hexagonal La2O3 (P-3m1), Si on La's site, charge +1, nearly C3v symmetry, local vibrational mode: the highest of 3, 2-fold degenerate / r2SCAN (remark: its lab check passed, but had no case like this) / Δω_harm (²⁸Si→³⁰Si at defect Si): -13.6 cm⁻¹
glassy In2O3, O atom (bonded to 4 In; 3.97 Å from the defect) at interstitial H (charge +1; as a hydroxyl; nearest metals In at 2.6 Å, In at 2.7 Å, In at 2.7 Å, In at 2.9 Å and In at 2.9 Å) / HSE06 on r2SCAN geometries (remark: such values missed their lab check; a learned potential made the glass) / C_Q (e²qQ/h) of ¹⁷O: -1.24 MHz
borosilicate glass (BSG) with 4 B atoms per 15 Si atoms (Si30B8O72 cell), one H2O molecule, at one cell's bottleneck, in a ring of 8 Si, 2 B and 10 O atoms, centred 2.21 Å from the nearest atom of the undisturbed glass, closest contact H to O 1.86 Å / r2SCAN+rVV10 (remark: not checked against measurements; the glass is a bond-switching model; a lower path may be missing) / activation energy for permeation, from the gas phase to the top of the easiest path through the glass: 0.42 eV / migration energy Em (deepest site to the peak of the lowest-barrier path across the glass): 1.04 eV / ZPE-corrected minus uncorrected permeation barrier: 0.10 eV
4H-SiC (P63mc), Mg on Si's site next to P on Si's site, 4H polytype, charge 0, spin 1/2, on the quasi-cubic site of Si and the quasi-cubic site of Si, about C1 symmetry, nucleus: C with 3 Si at 1.85 to 1.87 Å and 1 Mg at 2.19 Å, with the most spin / HSE06 / ¹³C hyperfine tensor eigenvalue with the smallest absolute value: -4.11 MHz / intermediate-magnitude principal value of the ¹³C hyperfine tensor: -4.16 MHz / ¹³C hyperfine tensor eigenvalue with the largest absolute value: 153 MHz / core spin-polarisation contribution to the ¹³C Fermi contact term: -60.2 MHz
cubic BN (F-43m) with Si on 1.56% of the N sites (1.3×10²¹ cm⁻³), periodic array of neutral dopants, at the undoped r2SCAN lattice, site symmetry 3m, no spin-orbit coupling / r2SCAN (remark: not checked against measurements; another form is close in energy, and other methods may prefer it) / Ω_cell × rms hole–dopant matrix element Mkk′ for k and k′ 0.75 Å⁻¹ apart at 0.30 eV from the band edge: 15 eV Å³
ferroelectric Pca2_1 Hf0.5Zr0.5O2(111) film sandwiched between Ru(0001) electrodes under short-circuit conditions, 6 cation planes thick, ordered alloy, hcp Ru strained to fit the film, abrupt single-domain model, polarization counted from cubic fluorite, with Pt in place of the metal of the electrode's first plane at its top interface, polarized away from the top interface, planes counted from the interface that the polarization points away from / r2SCAN+rVV10 (remark: not checked against measurements) / avg. cation Bader charge, cation plane no. 1: 2.63 e / avg. cation Bader charge, cation plane no. 2: 2.67 e / avg. cation Bader charge, cation plane no. 3: 2.67 e / avg. cation Bader charge, cation plane no. 4: 2.67 e / avg. cation Bader charge, cation plane no. 5: 2.67 e / avg. cation Bader charge, cation plane no. 6: 2.53 e
isolated Al2O3(001) slab of 6 cation layers built from the θ phase (C2/m), indexed using lattice parameters 11.8, 2.9 and 5.6 Å, applied biaxial strain of -2%, nothing adsorbed / r2SCAN+rVV10 (remark: the same calculation in HSE06 missed its lab check; the k-mesh can miss a band edge) / average bulk-referenced IP of the two surfaces: 10.34 eV
NH2N* → NH2* + N* on Ir(100) / harmonic transition-state theory on rev-vdW-DF2 (remark: this method missed its lab check on barriers) / log₁₀ of the forward rate constant kf (s⁻¹) at 200 °C: 6.7 / log₁₀ of the forward rate constant kf (s⁻¹) at 300 °C: 7.6 / log₁₀ of the forward rate constant kf (s⁻¹) at 400 °C: 8.3 / log10(k_rev/s⁻¹) at 300 °C, per site at unit coverages: -2.5
glassy Ga2O3, Ga atom (bonded to 4 O; 3.74 Å from the defect) at interstitial H (charge +1; as a hydroxyl; nearest metals Ga at 2.5 Å, Ga at 2.5 Å, Ga at 2.8 Å, Ga at 2.9 Å and Ga at 3.2 Å) / LAK on r2SCAN geometries (remark: such values missed their lab check; a learned potential made the glass; includes a lasting rearrangement of the glass; the sign means little, as η is near 1) / quadrupole interaction constant C_Q of the ⁷¹Ga nucleus: 21.3 MHz
amorphous phase of In-Ga-Zn-O with 1:3:6 cation stoichiometry, O atom (neighbours Ga at 1.92 Å (which has 4 O), Ga at 2.00 Å (4 O), Zn at 2.06 Å (4 O), Zn at 2.26 Å (4 O); 2.39 Å from the defect) at an O vacancy (charge +2; the missing O was bonded to 1 Ga and 3 Zn; nearest metals Ga at 2.0 Å, Zn at 2.1 Å, Zn at 2.7 Å, Zn at 2.8 Å and Ga at 3.4 Å) / LAK ΔSCF on r2SCAN geometries (remark: not checked against measurements; a learned potential made the glass; without the cell's charged background, about 0.2 eV higher per unit of positive charge) / O 1s core-level binding energy shift relative to the O average in the defect-free film: 1.15 eV
amorphous TiSi2O6, one Ne atom / transition-state theory on rev-vdW-DF2 on r2SCAN+rVV10 geometries (remark: not checked against measurements; a learned potential made the glass; uncertain by an order of magnitude or more; a real film may be far more permeable) / 5-cell median of log₁₀ permeability at 25 °C in the dilute limit, with permeability in mol·m/(m²·s·Pa): -23.1 / 5-cell median of log₁₀ permeability at 200 °C in the dilute limit, with permeability in mol·m/(m²·s·Pa): -19.6 / 5-cell median of log₁₀ permeability at 400 °C in the dilute limit, with permeability in mol·m/(m²·s·Pa): -17.9 / 5-cell median of log₁₀ permeability at 900 °C in the dilute limit, with permeability in mol·m/(m²·s·Pa): -16.1
YAG (Al5Y3O12), Be_{Al} defect, at the 24d position, 4 × O at ⟨d⟩ = 1.77 Å / DD-RSH-CAM (remark: the carriers may be the host's own; a charge may not be stable; the host's gap may be too wide; this method missed its lab check) / (+2/+3) thermodynamic transition level above the valence band edge: 1.72 eV / (+2/+3) thermodynamic transition level below the conduction band edge: 6.36 eV / (0/+2) thermodynamic transition level above the valence band edge: 2.33 eV / (0/+2) thermodynamic transition level below the conduction band edge: 5.75 eV